## Ti2CN [P4/mmm], (110) surface, 8.5 Å film
DFT-PBEsol results
surface formation energy: 1.6 J m⁻²

## MoVH [Cm, No. 8], (0 1 0) facet, 7.9 Å film
DFT-PBE results
E_vac − E_F: 4.0 eV